r²SCAN+rVV10 gives a single Co adatom on Ta(110) with Ir in a quarter of its top layer (remark: the added element's arrangement is assumed) an energy change for site exchange with a surface atom of 0.821 eV.